Simulation summary

| crystal | system | method | remark | reactive adsorption energy from the gas (negative if exothermic) [eV] |
|---|---|---|---|---|
| CF4 on clean β-Si3N4(0001) | coverage 0.67 per nm², reacted: split into CF2 (on N) and 2 × F (on Si), 2 C-F bonds opened | ωB97M-V//r²SCAN+rVV10 | not checked against measurements; the surface is metastable, as it has a lower form; other products may be lower | -5.64 |
| hexafluorobutadiene adsorbed on hydroxylated monoclinic HfO2(001), with 7.6 bridging OH per nm² | coverage 0.95 per nm², reacted: C4HF6 (with H from the surface, on Hf and O) | rev-vdW-DF2//r²SCAN+rVV10 | not checked against measurements; other products may be lower | -1.31 |
| SiH2(NEt2)2 adsorbed on bare rutile SnO2(110) | coverage 0.58 per nm², reacted: its Si on 1 O, rearranged, and in the adsorbate 1 Si-H bond opened and 1 N-H bond formed | RPBE-D3//r²SCAN+rVV10 | not checked against measurements; electrons probably enter the slab's conduction band, so it's sensitive to the cell and method; depends on the slab's thickness; other products may be lower | -4.22 |
| SiH2(NHtBu)2 adsorbed on hydroxylated bixbyite In2O3(111), with 3.4 bridging OH per nm² | coverage 0.56 per nm², reacted: split into SiC8H21N2 (on O) and H (on O), 1 Si-H bond opened | RPBE-D3//r²SCAN+rVV10 | not checked against measurements; electrons probably enter the slab's conduction band, so it's sensitive to the cell and method; other products may be lower | -2.26 |